Computed values

crystal; system; functional; remark; result
ZrO₂/SiO₂/(001) Si heterostructure; "O atom (bonded to 2 Si at 1.66 to 1.69 Å and 1 Zr at 2.49 Å; 0.6 Å into the amorphous SiO2 from the SiO2/ZrO2 interface nearest the channel's lower face) in a stack"; PBEsol ΔSCF on HSE06 geometries; "atoms' shifts narrowly missed their lab check; one small model of the interface"; "core-level O 1s binding-energy shift (relative to the mean line inside the amorphous SiO2 on the channel's upper face) 0.45 eV; initial-state part of the O 1s shift (relative to the mean line inside the amorphous SiO2 on the channel's upper face) 0.70 eV; final-state (screening) part of the O 1s shift (relative to the mean line inside the amorphous SiO2 on the channel's upper face) -0.25 eV"
a-InGaZnO₄ obtained at a quenching rate of 3 K ps⁻¹; O atom (neighbours Zn at 1.86 Å (which has 4 O), In at 2.06 Å (6 O), In at 2.09 Å (6 O)), quenched sample no. 1, free of defects; HSE06 ΔSCF on r2SCAN geometries; "not checked against measurements; a learned potential made the glass"; core-level O 1s binding-energy shift (relative to its element's mean in the defect-free film) -0.59 eV